Calculated properties

OH on Al-terminated NiAl(100) by rev-vdW-DF2 => nearest surface Al distance from adsorbate O 1.93 Å, O-H bond length of the adsorbed species 0.98 Å